Simulation summary

formula	space group	method	volume [Å³ per atom]
MgMn2Ru	F-43m	r2SCAN	14.8